With r²SCAN+rVV10//rev-vdW-DF2, we obtain for the reaction MoOCl4* → MoOCl3* + Cl* on Mo(110) precovered with 7.1 CH3 per nm² (1.12 nm² cell) (remark: the same calculation in rev-vdW-DF2 missed its lab check on clean surfaces' barriers; the barrier may be too high, as the path starts above the reactants' lowest state; the layer rearranges into a higher form than its reference, and a lower one may exist; the clean surface's value is doubtful) a transition-state destabilization relative to the clean surface, both energies referenced to the gas (positive = less stable) of 3.90 eV.
With rev-vdW-DF2, we obtain for the reaction Ru(chd)(CO)3* → Ru(CO)3* + chd* on Ru(0001) precovered with 7.5 O per nm² (1.59 nm² cell, chd: 1,3-cyclohexadiene) (remark: this method missed its lab check on clean surfaces' barriers; only an estimate, as no saddle converged; the clean surface's value is doubtful) a transition-state destabilization relative to the clean surface, both energies referenced to the gas (positive = less stable) of 2.00 eV.
Calculations on the reaction Rh(CO)* → Rh* + CO* on Rh(111) precovered with 9.9 AlCl per nm² (1.01 nm² cell) with r²SCAN+rVV10//rev-vdW-DF2 (remark: the same calculation in rev-vdW-DF2 missed its lab check on clean surfaces' barriers; the slab's lower magnetic state isn't used) yield a transition-state destabilization relative to the clean surface, both energies referenced to the gas (positive = less stable) of 1.21 eV.
With r²SCAN+rVV10//rev-vdW-DF2, we obtain for the reaction TiBr4* → TiBr3* + Br* on Si-terminated C54-TiSi2(111) precovered with 17.6 Ti per nm² (1.36 nm² cell) (remark: the same calculation in rev-vdW-DF2 missed its lab check on clean surfaces' barriers; may include the slab's own magnetism; the clean surface's value is doubtful) a transition-state destabilization relative to the clean surface, both energies referenced to the gas (positive = less stable) of -5.42 eV.